Relaxed structures from a DFT study of Hf on Al's site next to Si on Al's site in AlN (P63mc)

They can include metastable forms, forms that only their symmetry keeps from distorting, and reference structures, such as a clean host or a free molecule. Many lattices were held, and may come from another functional. Learned potentials proposed many of the starting structures, and made any amorphous part.

A supercell with the defect (34 Al, 1 Hf, 36 N and 1 Si atoms), relaxed in r2SCAN:
72
Lattice="-7.7678 -2.6908 -4.9789 7.7678 2.6908 -4.9789 4.6607 -8.0725 4.9789" pbc="T T T"
N -1.552 -0.912 -8.057
N 1.571 -0.925 -8.075
Al 0.024 -1.807 -7.446
N 4.912 0.81 -5.709
N -1.546 -4.463 -5.584
N 1.569 -4.473 -5.57
N 4.67 -4.517 -5.581
N 3.185 -1.897 -5.627
N 0.063 -1.79 -5.554
N -3.093 -1.787 -5.543
Al 1.56 -6.253 -4.981
Al 4.656 -6.284 -4.987
Al -3.091 -3.595 -4.993
Al 0.011 -3.58 -4.973
Al 3.132 -3.635 -4.982
Al -1.501 -0.889 -5.004
Al 6.309 1.791 -4.985
Al 1.693 -0.871 -4.943
Si 4.352 -0.718 -4.88
N -4.66 -6.305 -3.109
N -1.565 -6.26 -3.066
N 1.539 -6.277 -3.081
N 4.628 -6.277 -3.106
N -3.111 -3.603 -3.121
N -0.023 -3.599 -3.066
N 3.103 -3.596 -3.081
N 6.2 -3.601 -3.078
N -1.516 -0.881 -3.123
N 4.685 -0.925 -3.088
N 7.775 -0.902 -3.076
N 7.775 -6.289 -3.023
N 1.551 -0.917 -3.034
Al 6.163 -7.202 -2.565
Al -3.038 -1.816 -2.59
Al -3.108 -7.182 -2.496
Al 3.086 -7.178 -2.498
Al -4.639 -4.519 -2.529
Al 1.537 -4.483 -2.489
Al 4.654 -4.493 -2.486
Al 7.767 -4.457 -2.501
Al 0.002 -1.807 -2.488
Al 3.105 -1.809 -2.478
Al 6.24 -1.813 -2.499
Al 9.326 -1.794 -2.489
Al 4.667 0.882 -2.452
Al -0.018 -7.131 -2.446
Al -1.592 -4.467 -2.435
N 6.014 -7.214 -0.698
N -0.033 -7.15 -0.551
N 3.054 -7.168 -0.606
N 1.518 -4.481 -0.594
N 4.654 -4.479 -0.588
N 10.874 -4.494 -0.595
N 7.772 -4.368 -0.618
N 0.052 -1.802 -0.59
N 3.133 -1.804 -0.597
N -1.546 -9.877 -0.545
N -1.679 -4.43 -0.528
Al 0.004 -8.953 0.013
Hf 7.762 -6.445 -0.035
Al 1.526 -6.266 0.005
Al 4.579 -6.268 -0.007
Al -1.602 -6.241 0.01
Al -0.056 -3.587 0.004
Al 3.089 -3.597 -0.015
Al 6.205 -3.547 0.006
Al 1.586 -0.922 -0.005
N 1.561 -6.277 1.896
N 4.669 -6.29 1.896
N 7.755 -6.252 2.03
Al 3.107 -7.182 2.481
Al 6.197 -7.204 2.542

A supercell with the defect (34 Al, 1 Hf, 36 N and 1 Si atoms), relaxed in HSE06:
72
Lattice="-7.7678 -2.6908 -4.9789 7.7678 2.6908 -4.9789 4.6607 -8.0725 4.9789" pbc="T T T"
N -1.551 -0.912 -8.057
N 1.571 -0.925 -8.074
Al 0.025 -1.806 -7.446
N 4.912 0.809 -5.705
N -1.546 -4.463 -5.585
N 1.568 -4.473 -5.569
N 4.67 -4.517 -5.581
N 3.19 -1.897 -5.625
N 0.064 -1.79 -5.554
N -3.093 -1.787 -5.544
Al 1.559 -6.253 -4.981
Al 4.657 -6.285 -4.988
Al -3.091 -3.594 -4.994
Al 0.011 -3.58 -4.973
Al 3.132 -3.636 -4.982
Al -1.5 -0.888 -5.005
Al 6.311 1.791 -4.985
Al 1.696 -0.871 -4.943
Si 4.362 -0.723 -4.884
N -4.661 -6.304 -3.109
N -1.566 -6.259 -3.064
N 1.539 -6.277 -3.081
N 4.628 -6.277 -3.106
N -3.112 -3.602 -3.122
N -0.025 -3.6 -3.064
N 3.102 -3.596 -3.081
N 6.2 -3.602 -3.077
N -1.516 -0.881 -3.123
N 4.688 -0.925 -3.094
N 7.775 -0.902 -3.076
N 7.775 -6.289 -3.024
N 1.55 -0.917 -3.034
Al 6.163 -7.202 -2.564
Al -3.038 -1.816 -2.589
Al -3.109 -7.182 -2.497
Al 3.085 -7.178 -2.498
Al -4.639 -4.519 -2.528
Al 1.536 -4.482 -2.489
Al 4.654 -4.493 -2.486
Al 7.767 -4.458 -2.5
Al 0.002 -1.807 -2.488
Al 3.106 -1.808 -2.482
Al 6.24 -1.814 -2.5
Al 9.326 -1.794 -2.49
Al 4.668 0.881 -2.454
Al -0.019 -7.13 -2.446
Al -1.594 -4.466 -2.434
N 6.017 -7.21 -0.695
N 3.053 -7.168 -0.606
N -0.034 -7.149 -0.551
N 1.516 -4.481 -0.593
N 4.653 -4.478 -0.587
N 10.874 -4.494 -0.595
N 7.772 -4.373 -0.616
N 0.053 -1.802 -0.59
N 3.134 -1.803 -0.599
N -1.545 -9.877 -0.546
N -1.689 -4.425 -0.524
Al 0.004 -8.953 0.012
Hf 7.763 -6.45 -0.032
Al 1.525 -6.265 0.005
Al 4.578 -6.268 -0.007
Al -1.604 -6.24 0.01
Al -0.058 -3.586 0.005
Al 3.087 -3.595 -0.016
Al 6.205 -3.548 0.006
Al 1.587 -0.921 -0.005
N 1.561 -6.277 1.897
N 4.668 -6.289 1.896
N 7.755 -6.251 2.027
Al 3.106 -7.182 2.481
Al 6.197 -7.205 2.541

A supercell with the defect (34 Al, 1 Hf, 36 N and 1 Si atoms), relaxed in PBEsol:
72
Lattice="-7.7678 -2.6908 -4.9789 7.7678 2.6908 -4.9789 4.6607 -8.0725 4.9789" pbc="T T T"
N -1.553 -0.914 -8.057
N 1.57 -0.927 -8.077
Al 0.024 -1.807 -7.446
N 4.912 0.81 -5.718
N -1.542 -4.464 -5.579
N 1.567 -4.472 -5.567
N 4.67 -4.516 -5.58
N 3.188 -1.896 -5.626
N 0.069 -1.789 -5.552
N -3.093 -1.784 -5.546
Al 1.561 -6.252 -4.978
Al 4.658 -6.285 -4.989
Al -3.092 -3.594 -4.998
Al 0.011 -3.58 -4.969
Al 3.132 -3.636 -4.982
Al -1.498 -0.888 -5.011
Al 6.307 1.794 -4.984
Al 1.697 -0.875 -4.94
Si 4.377 -0.729 -4.881
N -1.567 -6.255 -3.059
N 1.539 -6.276 -3.079
N 4.628 -6.279 -3.106
N -3.114 -3.602 -3.124
N -0.027 -3.6 -3.06
N 3.102 -3.598 -3.08
N 6.2 -3.604 -3.075
N -1.513 -0.879 -3.129
N 4.692 -0.933 -3.083
N 7.775 -0.903 -3.074
N 7.775 -6.288 -3.023
N 1.551 -0.919 -3.032
Al 6.165 -7.203 -2.57
Al -3.037 -1.814 -2.601
Al -3.109 -7.182 -2.496
Al 3.085 -7.179 -2.499
Al -4.641 -4.52 -2.531
Al 1.535 -4.482 -2.488
Al 4.654 -4.495 -2.484
Al 7.766 -4.459 -2.498
Al 0 -1.806 -2.487
Al 3.108 -1.81 -2.481
Al 6.244 -1.818 -2.491
Al 9.326 -1.794 -2.487
Al 4.661 0.878 -2.464
Al -0.02 -7.129 -2.448
Al -1.598 -4.463 -2.432
N 6.023 -7.216 -0.698
N 3.055 -7.166 -0.606
N 1.511 -4.48 -0.592
N 4.655 -4.478 -0.585
N 10.873 -4.492 -0.595
N 7.771 -4.376 -0.608
N 0.05 -1.802 -0.589
N 3.133 -1.805 -0.598
N -1.543 -9.876 -0.547
N -0.036 -7.146 -0.55
N -1.704 -4.415 -0.515
Al 0.004 -8.95 0.011
Hf 7.77 -6.443 -0.048
Al 1.526 -6.265 0.007
Al 4.583 -6.268 -0.005
Al -1.606 -6.239 0.012
Al -0.062 -3.584 0.007
Al 3.086 -3.597 -0.017
Al 6.204 -3.548 0.013
Al 1.587 -0.922 -0.008
N 1.561 -6.277 1.9
N 4.67 -6.29 1.897
N 3.107 -3.616 1.869
N 7.754 -6.247 2.017
Al 3.107 -7.182 2.48
Al 6.201 -7.204 2.535

A supercell with the defect (34 Al, 1 Hf, 36 N and 1 Si atoms), relaxed in RPBE:
72
Lattice="-7.7678 -2.6908 -4.9789 7.7678 2.6908 -4.9789 4.6607 -8.0725 4.9789" pbc="T T T"
N -1.552 -0.914 -8.056
N 1.57 -0.927 -8.076
Al 0.025 -1.807 -7.445
N 4.919 0.809 -5.719
N -1.543 -4.463 -5.58
N 1.567 -4.472 -5.568
N 4.67 -4.517 -5.581
N 3.189 -1.9 -5.629
N 0.07 -1.789 -5.552
N -3.092 -1.784 -5.544
Al 1.56 -6.252 -4.979
Al 4.657 -6.285 -4.99
Al -3.091 -3.594 -4.998
Al 0.011 -3.58 -4.969
Al 3.132 -3.638 -4.981
Al -1.497 -0.888 -5.011
Al 6.311 1.794 -4.983
Al 1.7 -0.874 -4.941
Si 4.371 -0.727 -4.881
N -1.567 -6.256 -3.06
N 1.538 -6.277 -3.08
N 4.626 -6.278 -3.107
N -3.114 -3.603 -3.125
N -0.028 -3.6 -3.061
N 3.102 -3.598 -3.08
N 6.199 -3.603 -3.076
N -1.513 -0.878 -3.128
N 4.693 -0.932 -3.082
N 7.776 -0.903 -3.075
N 7.775 -6.288 -3.024
N 1.55 -0.919 -3.032
Al 6.164 -7.203 -2.572
Al -3.038 -1.814 -2.602
Al -3.109 -7.182 -2.497
Al 3.085 -7.179 -2.499
Al -4.64 -4.52 -2.532
Al 1.535 -4.482 -2.489
Al 4.654 -4.495 -2.484
Al 7.766 -4.458 -2.501
Al -0.001 -1.807 -2.487
Al 3.108 -1.809 -2.482
Al 6.245 -1.818 -2.493
Al 9.326 -1.794 -2.488
Al 4.664 0.877 -2.46
Al -0.02 -7.127 -2.445
Al -1.598 -4.464 -2.431
N 6.015 -7.217 -0.701
N 3.052 -7.167 -0.606
N 1.511 -4.48 -0.593
N 4.655 -4.478 -0.585
N 10.872 -4.493 -0.595
N 7.77 -4.369 -0.613
N 0.053 -1.803 -0.589
N 3.134 -1.805 -0.599
N -1.544 -9.877 -0.545
N -0.037 -7.145 -0.548
N -1.702 -4.418 -0.516
Al 0.004 -8.95 0.01
Hf 7.768 -6.443 -0.042
Al 1.525 -6.264 0.007
Al 4.58 -6.268 -0.005
Al -1.606 -6.238 0.012
Al -0.062 -3.585 0.006
Al 3.086 -3.597 -0.018
Al 6.204 -3.546 0.011
Al 1.588 -0.923 -0.008
N 1.562 -6.277 1.899
N 4.671 -6.29 1.897
N 3.107 -3.617 1.868
N 7.755 -6.246 2.03
Al 3.107 -7.182 2.48
Al 6.2 -7.205 2.538
